First-principles data

r2SCAN on r2SCAN+rVV10 geometries predicts that intact adsorbed N2H4 on Ru(0001), with a quarter layer of O in hcp hollows (2×2) (coverage 0.99 per nm²) has an electron work function (EWF) with adsorbate of 4.78 eV.